Simulation summary

r2SCAN meta-GGA run on BaMgB2O5 (space group No. 5), Rb-on-Ba substitution, 1 out of 6 finished: cell length a = 6.475 Å, b-axis length = 9.258 Å, unit cell dimension c = 4.013 Å, mean dopant–neighbour distance over the 10 closest atoms = 3.040 Å, relative variation of the volume per atom = 1.024 %
r2SCAN+SOC run on MoAl (space group No. 227), Ge-on-Al substitution, 1 out of 16 (remark: doubtful: the average over energy may be far from the value at the Fermi level itself, and can even change the other way) finished: electronic density of states near the Fermi level (within about 0.4 eV) = 0.326 states/eV per atom
OFR2 run on Ga6AlAs6Sb (space group No. 160), neutral Ga monovacancy (site 6 of 6), 42-atom simulation cell, with respect to the elemental phases (remark: doubtful: it includes the strain energy of another functional's geometry) finished: E_f = 2.44 eV
r2SCAN+D4 run on SbSeS (space group No. 8) (remark: doubtful: it includes the strain energy of another functional's geometry) finished: energy of mixing ΔE_mix (reference states: SbSe2 and SbS2, both in space group C2/m) = 8.405 meV/atom
GGA-PBEsol run on LaPdNiSb2 (space group P4/nmm), (100) surface, 9.1 Å film finished: surface energy γ = 0.97 J/m2
GGA-PBEsol run on Pb6SSeTe4 (space group P1), Sn substituting for Pb (next to 2 S and 4 Te), 1 in 18 finished: substitution energy = 0.21 eV
HSE06 hybrid DFT run on MgSc2Zn (space group No. 99), (110) face, slab thickness = 4.4 Å (remark: doubtful: it includes the strain energy of another functional's geometry) finished: surface energy γ = 1.05 J/m2
HSE06 hybrid DFT run on VTa2NbC4 (space group No. 160), neutral vanadium monovacancy, 32-atom simulation cell, with respect to the elemental phases (remark: doubtful: it includes the strain energy of another functional's geometry) finished: E_f = 4.80 eV
GGA-PBEsol run on Hf3PdNiAuAl3 (space group No. 143), neutral Au antisite on the Al site, simulation box of 27 atoms finished: electronic density of states near the Fermi level (within about 0.4 eV) = 0.568 states/eV per atom
r2SCAN meta-GGA run on YPdAuIn (space group No. 216), (110) face, slab thickness = 9.6 Å finished: WF = 3.60 eV
GGA-PBEsol run on Cs2NaYbCl6 (space group Fm-3m), O substituting for Cl, 1 in 24 (remark: doubtful) finished: mean dopant–neighbour distance over the 2 closest atoms = 2.187 Å
r2SCAN meta-GGA run on sodalite-type Ca4Al6O13, Mo-on-Ca substitution, 1 out of 8 finished: cell length a = 8.752 Å, mean dopant–neighbour distance over the 4 closest atoms = 2.185 Å, relative variation of the volume per atom = -1.442 %
r2SCAN meta-GGA run on CaTiP2O8 (space group No. 12), neutral P self-interstitial, 36-atom simulation cell, with respect to the elemental phases finished: E_f = 3.79 eV
GGA-PBEsol run on Ta4Cr2C3 (space group P3m1), Nb substituting for Ta (site 4 of 4), 1 in 16 finished: electronic density of states near the Fermi level (within about 0.4 eV) = 0.436 states/eV per atom
WC run on La3PAs2 (space group No. 71), (001) face, slab thickness = 12.9 Å finished: WF = 3.20 eV
BLYP run on Sr6MgAg (space group I4/mmm) (remark: doubtful: it includes the strain energy of another functional's geometry) finished: formation enthalpy = -0.14 eV per atom
HSE06 hybrid DFT run on kesterite-type Cu2ZnGeTe4, Cr-on-Cu substitution (site 2 of 2), 1 out of 8 finished: calculated largest energy gap near the Fermi level = 0.306 eV, calculated energy gap between occupied and unoccupied states = 0.293 eV, net magnetic moment of the simulation cell (spin only) = 5 μB, largest on-site spin moment = 4.076 μB
r2SCAN+D3(BJ) run on TaPtSSe3 (space group No. 156), neutral Se antisite on the S site, simulation box of 24 atoms finished: electronic density of states near the Fermi level (within about 0.4 eV) = 0.324 states/eV per atom
HSE06 hybrid DFT run on CrTi2MoN4 (space group No. 156), (11-20) face, slab thickness = 7.0 Å finished: calculated bandgap energy = 0.00 eV
rVV10 run on TaSe3 (space group P21/m), Pd substituting for Ta (site 2 of 2), 1 in 8 finished: substitution energy = 2.76 eV
r2SCAN+SOC run on Sr3Ga2P4 (space group No. 15), Ge-on-Ga substitution, 1 out of 8 finished: calculated largest energy gap near the Fermi level = 0.937 eV, calculated energy gap between occupied and unoccupied states = 0.000 eV
GGA-PBEsol run on Sr2AgB2S6 (space group No. 12) finished: cell volume per atom = 20.8 Å³ per atom
PET-OMat-S (machine-learned potential) run on Ag6ZnSn2 (space group No. 71), (110) face, slab thickness = 11.4 Å finished: surface energy γ = 0.37 J/m2
AM05 run on MgSnIn4S8 (space group No. 160), Hg-on-In substitution (6-fold site), 1 out of 8 (remark: doubtful: it includes the strain energy of another functional's geometry) finished: substitution energy = 0.72 eV
GGA-PBEsol run on Hf2CSe (space group R3m) finished: lowest zone-centre optic mode frequency (negative when imaginary) = 138.8 cm⁻¹
GGA-PBEsol run on CoNiCu6 (space group No. 156), (11-20) face, slab thickness = 5.0 Å finished: WF = 4.58 eV
HSE06 hybrid DFT run on In3Ga4As7 (space group No. 146), neutral In self-interstitial, 28-atom simulation cell, with respect to the elemental phases (remark: doubtful: it includes the strain energy of another functional's geometry) finished: E_f = 3.39 eV
r2SCAN meta-GGA run on La2FeIr4Ge3 (space group No. 115) (remark: not the ground state) finished: electronic density of states near the Fermi level (within about 0.4 eV) = 0.591 states/eV per atom, spin polarisation near the Fermi level = -22.90 %, largest on-site spin moment = 3.047 μB
r2SCAN+rVV10 run on SnGe3Te4 (space group No. 6), neutral Ge antisite on the Te site (site 3 of 4), simulation box of 32 atoms finished: mean outward NN displacement Δr around the defect = -0.251 Å, maximum displacement of a host atom from its unrelaxed position = 0.356 Å
r2SCAN meta-GGA run on BaPd2Sb2 (space group No. 129), (100) face, slab thickness = 7.1 Å finished: WF = 3.74 eV
WC run on La2Pd6B (space group No. 166), C-on-B substitution, 1 out of 4 finished: electronic density of states near the Fermi level (within about 0.4 eV) = 0.338 states/eV per atom
N12-SX run on Cs2PbF2Cl2 (space group No. 139) finished: electron effective mass = 0.58 mₑ